MgCd₄S₂Se₃ in R3m, rhombohedral; PET-OMAD-S+D3(BJ) (machine-learned potential); average volume per atom: 25.5 Å^3/atom